First-principles data

According to r2SCAN+rVV10, the reaction O-H* + MoO2Cl2 → O-MoO2Cl* + HCl (first ligand exchange) on hydroxylated anatase TiO$_{2}$(001) with 4.7×10¹⁴ cm⁻² terminal OH groups (1.28 nm² cell) (remark: a more strongly bound state lies off this path) has a zero-point energy correction to the activation energy from the adsorbed state of -0.02 eV and a ZPE shift of the initial-state adsorption energy (before reaction) of 0.04 eV.

According to transition-state theory on HSE06-D3(BJ)//r2SCAN+rVV10 with a CCSD(T) cluster correction, the reaction Si3H8(g) → SiH(SiH3)2* + H* (dissociative adsorption) at the two atoms of the upper terrace's last dimer (bare Si and bare Si) on stepped Si(001)-(2×1) with rebonded SB steps, H-terminated except at the reaction site (4.73 nm² cell) (remark: r2SCAN+rVV10 missed its lab check on barriers) has a log10 of the rate constant in s⁻¹ from the adsorbed state at 800 °C of 10.5 and a log10 of the rate constant in s⁻¹ from the adsorbed state at 1000 °C of 10.8.

At the transition-state theory on HSE06-D3(BJ)//r2SCAN+rVV10 (no better than guessing on published processes) level, the initial uptake of tricarbonyl(trimethylenemethane)ruthenium after the inhibitor (dimethylamino)trimethylsilane (100 Pa; a full layer wherever it stays) on Cu2O(100) with 5.6 bridging OH per nm² (a model of copper's native oxide) versus amorphous SiO2 with 4.1 OH per nm² (precursor at 10 Pa) (remark: r2SCAN+rVV10 missed its lab check on sticking probabilities; first steps on ideal surfaces, not a film's selectivity; one patch of a glass that a learned potential made; the limits are for a further step that takes 1 s or no time; the reference surface relaxed to a lower form; the slab has a lower form; this approach missed its lab check on selectivity; uptake on SiO2 is rough; uptake on oxidised Cu may be too low) shows a log₁₀ of uptake rate on oxidized Cu over SiO$_{2}$ (lower limit, 150 °C) of -11.2, a log₁₀ of uptake rate on oxidized Cu over SiO$_{2}$ (lower limit, 250 °C) of -9.0, an upper estimate of the log10 relative uptake rate, surface-oxidized Cu versus SiO$_{2}$, at 150 °C of -7.3 and an upper estimate of the log10 relative uptake rate, surface-oxidized Cu versus SiO$_{2}$, at 250 °C of -5.1.

At the HSE06 on r2SCAN+rVV10 geometries level, Ti-substituted Pca2₁ Hf$_{0.5}$Zr$_{0.5}$O$_{2}$, 9.38% of cation sites (stress-free, one quasi-random Zr15Hf14Ti3O64 cell, uniform polarization reversal with oxygen crossing the cation planes, through Pbcm) shows a calculated energy gap (at the transition state) of 4.67 eV.

At the r2SCAN+rVV10 level, pseudomorphic Pt on bare TiN(111), ending in Ti shows a lattice misfit of the film to the substrate, relative to the film's own fcc (111) (positive = film under tensile strain) of 7.6 %.

According to rev-vdW-DF2, Si-terminated IrSi(011) with one Ir atom 0.6 Å below the surface replaced by Pt (axes b < a < c) has a height of the platinum atom over the uppermost atoms of the pristine surface of -0.52 Å, a Pt off-centering distance of 0.10 Å, a nearest-neighbor Pt–Si distance of 2.43 Å, a nearest-neighbor Pt–Ir distance of 2.81 Å, a Bader effective charge of Pt of -1.06 e and a maximum atomic displacement d$_{max}$ in the host of 0.13 Å.

At the scalar-relativistic PBE0 level, an isolated pair of neutral Pb and Bi atoms (lowest electronic state found, spin-unrestricted) (remark: unlike r2SCAN's) shows a net unpaired electron count at an internuclear distance of 0.9 Å of 3.

According to HSE06 on r2SCAN geometries, an O atom (bonded to 4 In; 3.22 Å from the defect) at interstitial H (charge -1; as H on metal; nearest metals In at 1.8 Å, In at 2.0 Å, In at 2.8 Å, In at 3.2 Å and In at 3.3 Å) in amorphous-phase In$_{2}$O$_{3}$ (remark: such values missed their lab check; a learned potential made the glass; usually not the lowest form at this charge) has a ¹⁷O QCC (C_Q) of 1.90 MHz.

According to B2GP-PLYP-D3(BJ)//ωB97X-D3(BJ), the gas-phase dissociative electron attachment e⁻ + B(iPr)Cl2 → B(iPr)Cl⁻ + Cl (remark: not checked against measurements) has a 0 K thermochemical limit for the reaction of 4.56 eV.

According to transition-state theory on rev-vdW-DF2//r2SCAN+rVV10, the reaction [C2H6N]* + Hf(OtBu)4 → OtBu* + [C2H6N]Hf(OtBu)3 (Hf(OtBu)4 = tetrakis(tert-butoxo)hafnium) at a full inhibitor layer of bis(dimethylamino)dimethylsilane (bound by SiMe2(NMe2)2 → SiC4H12N* + C2H6N*; 1.3 per nm²) on W (110), bare (1.48 nm² cell, gas at 10 Pa) (remark: not checked against measurements; from a constrained structure, not a true saddle; the final products' energy is unknown; with estimated vibrations) has a log10(r$_{net}$ / s⁻¹) per site at 150 °C, competing reactions neglected of -50.7, a log10(r$_{net}$ / s⁻¹) per site at 250 °C, competing reactions neglected of -42.4 and a log10(r$_{net}$ / s⁻¹) per site at 350 °C, competing reactions neglected of -36.8.

At the HSE06 level, an O vacancy with added N near the interface of amorphous Al2O3 on amorphous InGaZn4O7 (0.4 Å into the amorphous Al2O3 from interface 2) (remark: one site in one model; a nearby site is lower; a lower state of another sort isn't counted; includes a wider rearrangement of the stack; an unsure charge correction; a lower structure may be missing; not checked against measurements) shows a N binding energy with E$_{F}$ at the valence band edge of a-InGaZn$_{4}$O$_{7}$ (free-atom reference, positive = bound) of 0.55 eV, a dissociation energy for release of a free N atom, E$_{F}$ at midgap of a-InGaZn$_{4}$O$_{7}$ of 1.79 eV and a binding energy of N relative to a free N atom (positive if bound), Fermi level at the CBM of amorphous InGaZn$_{4}$O$_{7}$ of 4.92 eV.

According to scalar-relativistic r2SCAN, a two-atom system of uncharged Ge and Nb in free space (lowest electronic state found) has a ΔE from the lowest to the next-lowest electronic configuration found at R = 2 Å of 0.79 eV and a ΔE from the lowest to the next-lowest electronic configuration found at R = 2.2 Å of 0.23 eV.

At the RPBE on r2SCAN geometries level, Al substituting for W in amorphous Ru$_{46}$W$_{28}$N$_{26}$ (mean over sites) (remark: not checked against measurements; a learned potential made the glass; some hops end in hardly any well; only 1 site gave a value; sites were chosen for an easy hop of the host's atom) shows a migration barrier into a neighboring W vacancy of 0.54 eV and a vacancy-mechanism activation energy referenced to W self-diffusion, ΔE$_{m}$ − E$_{b}$ with E$_{b}$ positive for attraction of -0.93 eV.

At the RPBE//rev-vdW-DF2 level, the loss of one H atom from adsorbed CH$_{3}$NH$_{2}$ to the Co/Si-terminated CoSi$_{2}$(110) surface, leaving CH$_{3}$NH* and H* shows a forward activation barrier from the adsorbed reactant of 1.09 eV and an apparent activation energy relative to the gas-phase reactant of 0.44 eV.

At the r2SCAN+rVV10//rev-vdW-DF2 level, COOH* on O-precovered Mo(110), 6.2 O nm⁻² (1.12 nm² cell) (remark: the same calculation in rev-vdW-DF2 missed its lab check on clean surfaces) shows a formation energy relative to H$_{2}$O(g), CH$_{4}$(g) and H$_{2}$(g) of 0.88 eV and an adsorption energy penalty vs. the clean surface (positive = weaker binding) of 0.28 eV.

According to r2SCAN+rVV10, Ir2 cluster on freestanding monolayer MoS$_{2}$ with one in 16 top S atoms missing (lowest form found, unreacted with the surface) (remark: this method missed its lab check; each separated part has a vacancy of its own) has an energy released per atom when isolated adatoms aggregate into the cluster (positive if exothermic) of -0.41 eV and a reaction energy for cluster(N) → cluster(N−1) + isolated adatom, all adsorbed of -0.83 eV.

According to HSE06 ΔSCF, an N atom (bonded to 3 Si at 1.76 to 1.78 Å; 1.8 Å from the defect's centre; 0.9 Å into the 4H-SiC from the interface) at a Si dangling bond (backed by two C and one N) (charge 0; spin moment 1 μB; 0.7 Å into the 4H-SiC from the interface) in a stack of nitrided SiO2 on 4H-SiC(11-20) (remark: atoms' shifts narrowly missed their lab check; one small model of the interface; the mean of any spin-split line) has an E$_{B}$(N 1s, with defect) − E$_{B}$(N 1s, same atom without defect) of -0.02 eV.

According to ωB97M-V//ωB97X-D3(BJ), the gas-phase ion-pair formation e⁻ + W(OMe) → W⁺ + OCH3⁻ + e⁻ (remark: not checked against measurements; a ground state's spin is unsure) has a 0 K thermochemical limit for the reaction of 10.23 eV.

At the LAK on r2SCAN geometries level, an O atom (bonded to 2 Ga and 1 Zn; 3.75 Å from the defect) at an O vacancy (charge 0; the missing O was bonded to 1 Ga and 2 Zn; nearest metals Ga at 1.5 Å, Zn at 1.6 Å, Zn at 2.0 Å, Ga at 3.1 Å and Zn at 3.6 Å) in amorphous Ga-Zn oxide (Ga:Zn = 1:2) (remark: such values missed their lab check; a learned potential made the glass) shows a ¹⁷O QCC (C_Q) of 5.24 MHz.

According to transition-state theory on optB88-vdW//r2SCAN+rVV10, the reaction O-[C3H9Si]* + RuCpEt(CO)2 → O-Ru(C5H5)(CO)2* + [C3H9Si]Et (RuCpEt(CO)2 = dicarbonyl(cyclopentadienyl)(ethyl)ruthenium) at a full inhibitor layer of (dimethylamino)trimethylsilane (bound by SiMe3(NMe2) + H* → SiC3H9* + C2H7N; 2.8 per nm²), less one molecule per cell, on non-crystalline SiO$_{2}$ with 4.1 surface OH groups per square nanometer (1.45 nm² cell, gas at 10 Pa) (remark: not checked against measurements; from a constrained structure, not a true saddle; one patch of a glass that a learned potential made; the final products' energy is unknown; the slab has a lower form; with estimated vibrations) has a log10(r$_{net}$ / s⁻¹) per site at 150 °C, competing reactions neglected of -51.4, a log10(r$_{net}$ / s⁻¹) per site at 250 °C, competing reactions neglected of -41.8 and a log10(r$_{net}$ / s⁻¹) per site at 350 °C, competing reactions neglected of -35.3.

At the ωB97X-D3(BJ) level, an intermediate of the gas-phase ligand exchange Mo(CH2CHCH2)Cp(CO)2 + Al(CH3)3 → Mo(CH2CHCH2)(CH3)(CO)2 + Al(CH3)2Cp (singlet, with both the old and the new bonds) shows an Al-C bond distance (bond that forms during the reaction) of 2.09 Å and a Mayer bond order of the Al–C bond formed in the reaction of 0.90.

At the LDA level, zinc blende GaN with Sc on 29.2% of the cation sites (stress-free, one quasi-random Ga34Sc14N48 cell) (remark: not checked against measurements) shows a relative energy with respect to the wurtzite phase of 51.1 meV per formula unit.

According to PBEsol on r2SCAN geometries, slip by 1/3[$\bar{1}$100] on the (0001) plane in SiC in P6$_{3}$mc (4H polytype, in the glide set, with 10×10²⁰ free electrons per cm³) (remark: not checked against measurements) has an unstable stacking-fault energy, relaxed only along the normal of 2941 mJ/m² and a γ-surface energy at the full slip vector, atoms relaxed only perpendicular to the slip plane of -32.2 mJ/m².

At the rev-vdW-DF2 level, an H-type WSe$_{2}$/MoSe$_{2}$ heterobilayer with AbA/CbC stacking (bottom/top) (sites lettered from the bottom, anions in capitals, strained to a common lattice, doped by two symmetric gates, carriers at 300 K, atoms held fixed) (remark: not checked against measurements) shows a proportion of carriers residing in layer 1 from the bottom for a total sheet electron density of 0.3×10¹³ cm⁻² of 0.23, a proportion of carriers residing in layer 2 from the bottom for a total sheet electron density of 0.3×10¹³ cm⁻² of 0.77, a proportion of carriers residing in layer 1 from the bottom for a total sheet electron density of 1×10¹³ cm⁻² of 0.26, a proportion of carriers residing in layer 2 from the bottom for a total sheet electron density of 1×10¹³ cm⁻² of 0.74, a proportion of carriers residing in layer 1 from the bottom for a total sheet electron density of 3×10¹³ cm⁻² of 0.30 and a proportion of carriers residing in layer 2 from the bottom for a total sheet electron density of 3×10¹³ cm⁻² of 0.70.